{"formula": "diffusion of the interstitial H along the (114)[1-10] symmetric tilt grain boundary in C11b WSi2", "xc": "DFT (r2SCAN)", "remark": "not checked against measurements", "segregation energy relative to the same defect in bulk WSi₂ (negative = favourable) [eV]": -1.04}